Simulation summary

ZnGeBr$_{6}$ (C2/c) | the study of doping limits (r²SCAN+rVV10, against HSE06's band edges) | n-type Fermi-level pinning position below the conduction band edge 0.59 eV
Sn$_{2}$K$_{2}$O$_{3}$ (C2/m) | the study of doping limits (r²SCAN, against HSE06's band edges) | n-type Fermi-level pinning position below the conduction band edge -0.08 eV
tetradymite-type Sb$_{2}$Te$_{2}$Se | the study of doping limits (r²SCAN+rVV10, against HSE06's band edges) | n-type Fermi-level pinning position below the conduction band edge 0.03 eV | lowest Fermi level attainable by p-type doping, referenced to the VBM -0.56 eV
Te$_{4}$O$_{9}$ (R$\bar{3}$) | the study of doping limits (r²SCAN+rVV10, against HSE06's band edges) | n-type Fermi-level pinning position below the conduction band edge 0.48 eV | lowest Fermi level attainable by p-type doping, referenced to the VBM 1.02 eV
Cu$_{4}$SiP$_{8}$ (I4$_{1}$/a) | the study of doping limits (r²SCAN, against HSE06's band edges) | n-type Fermi-level pinning position below the conduction band edge 0.44 eV | lowest Fermi level attainable by p-type doping, referenced to the VBM 0.20 eV | higher of the two doping limits, each measured into the gap from its band edge 0.44 eV
Sn$_{3}$Sr$_{14}$As$_{12}$ (R3) | the study of doping limits (r²SCAN+rVV10, against HSE06's band edges) | n-type Fermi-level pinning position below the conduction band edge 0.51 eV | lowest Fermi level attainable by p-type doping, referenced to the VBM -0.40 eV
BiB3S6 (P63/m) | the study of doping limits (r²SCAN, against HSE06's band edges) | n-type Fermi-level pinning position below the conduction band edge 1.03 eV
CdAg$_{2}$GeTe$_{3}$Se (Cm) | the study of doping limits (r²SCAN+rVV10, against HSE06's band edges) | n-type Fermi-level pinning position below the conduction band edge 0.23 eV | lowest Fermi level attainable by p-type doping, referenced to the VBM 0.07 eV
In2SiO5 (P21/c) | the study of doping limits (r²SCAN, against HSE06's band edges) | n-type Fermi-level pinning position below the conduction band edge -0.74 eV | lowest Fermi level attainable by p-type doping, referenced to the VBM 1.53 eV
lisiguangite (PtCuBiS$_{3}$) | the study of doping limits (r²SCAN, against HSE06's band edges) | n-type Fermi-level pinning position below the conduction band edge -0.13 eV | lowest Fermi level attainable by p-type doping, referenced to the VBM -0.39 eV
InRb$_{3}$Sb$_{2}$ (Ibam) | the study of doping limits (r²SCAN+rVV10, against HSE06's band edges) | n-type Fermi-level pinning position below the conduction band edge -0.11 eV
Al$_{4}$CdAs$_{4}$S (R3m) | the study of doping limits (r²SCAN, against HSE06's band edges) | n-type Fermi-level pinning position below the conduction band edge 0.56 eV | lowest Fermi level attainable by p-type doping, referenced to the VBM 0.46 eV